Simulation summary

monoclinic Ag5Cu2Pd5 in C2/m was studied in r2SCAN, where its heat of formation equals -0.05 eV/atom.
Li3YBi2Se6 in C2/m was studied in r2SCAN, where its heat of formation equals -1.20 eV/atom.
Within r2SCAN, orthorhombic NiVZr in Amm2 is found to have a heat of formation of -0.23 eV/atom.
monoclinic O7P2V2 in C2/m was studied in r²SCAN+U, where its heat of formation equals -2.46 eV/atom.
Within r2SCAN, Mg8Pt2Bi3 in Cmmm is found to have a heat of formation of -0.41 eV/atom.
monoclinic P4V in C2/m was studied in r2SCAN, where its heat of formation equals -0.40 eV/atom.
InCrWO6 in P-31c was studied in r²SCAN+U, where its heat of formation equals -2.18 eV/atom.
tetragonal IrLiSb in P4/nmm was studied in r2SCAN, where its heat of formation equals -0.48 eV/atom.
tetragonal Au3InPd4 in I4/mmm was studied in r2SCAN, where its heat of formation equals -0.31 eV/atom.
orthorhombic Ag3Al2Sr3 in Pnma was studied in r2SCAN, where its heat of formation equals -0.28 eV/atom.
Within r2SCAN, LaNiRhSnAs in P4/nmm is found to have a heat of formation of -0.87 eV/atom.
trigonal BaCl6NpTl in P-31c was studied in r²SCAN+U, where its heat of formation equals -2.25 eV/atom.
Within r²SCAN+rVV10, cubic Nb4Te8Zn in F-43m is found to have a heat of formation of -0.53 eV/atom.
orthorhombic Pt3Sr2Zn5 in Ibam was studied in r2SCAN, where its heat of formation equals -0.64 eV/atom.
Within r2SCAN, tetragonal Al2Ir2Mn2TaTi in P-4m2 is found to have a heat of formation of -0.66 eV/atom.
Within r²SCAN+rVV10, orthorhombic AsLa7S5 in Cmcm is found to have a heat of formation of -2.14 eV/atom.
Within r²SCAN+rVV10, FrLaS2 in P63/mmc is found to have a heat of formation of -2.15 eV/atom.
Within r2SCAN, tetragonal BiIn12Mg3 in P4/mmm is found to have a heat of formation of -0.03 eV/atom.
Within r²SCAN+rVV10, rhombohedral K3La3PaS8 in R-3m is found to have a heat of formation of -2.13 eV/atom.
Within r2SCAN, tetragonal CmMnPO in P4/nmm is found to have a heat of formation of -2.09 eV/atom.
Within r²SCAN+rVV10, orthorhombic AsS4Sr6 in Cmcm is found to have a heat of formation of -2.08 eV/atom.
Within r2SCAN, tetragonal K2LiO4Ta in I-4 is found to have a heat of formation of -2.50 eV/atom.
Within r²SCAN+U+rVV10, monoclinic FeI6U in C2/m is found to have a heat of formation of -0.83 eV/atom.
orthorhombic ordered ScAs0.25P0.75 in Cmmm was studied in r2SCAN, where its heat of formation equals -1.66 eV/atom.